Calculated properties

Task: estimate the r²SCAN+rVV10 result for the etch step (*Si)3Si(CH3) + H2O(g) → (*Si)2Si(CH3)(OH) + *SiH (H2O breaking the Si-Si back bond) on CH₃-terminated Si(111) (one CH₃ per top-layer Si) (periodic slab with a lateral area of 1.15 nm²) (remark: not checked against measurements).
Answer: energy change on adsorption of the intact reactant (negative if bound) -0.13 eV and E(product) − E(separated reactants) 0.72 eV

Q: What does rev-vdW-DF2//r²SCAN+rVV10 give for the reaction O-SiMe3* + AlCl3 → O-AlCl2* + SiMe3Cl (inhibitor's displacement; following O-H* + SiMe3(NMe2) → O-SiMe3* + HNMe2; the grafted Si is bonded to one O of the surface) on α-cristobalite SiO₂(101) surface with a single-silanol density of 4.9 nm⁻² (1.63 nm² slab cell) (remark: not checked against measurements)?
A: The energy of adsorption before reaction, with negative values for bound states is -1.45 eV and the energy of the separated products relative to the separated reactants, at the best site found is -0.85 eV.

Q: What does r²SCAN+rVV10 give for the etch step Cl2(g) → Cl (near the surface, with no covalent bond to it) + Cl (on a further Si), with none of the surface's bonds parted (the first reaction of Cl2 near the Si-Si back bond of (*Si)SiCl3; once the site has reacted with 2 Cl2) on Si0.5Ge0.5(100)-(2×1), with one Cl on each dimer atom (1.22 nm² cell) (remark: not checked against measurements; includes the strain of a crowded layer; one random arrangement of the alloy)?
A: The energy of adsorption before the reaction step (negative if bound) is -0.20 eV and the E(product) − E(separated reactants) is 0.76 eV.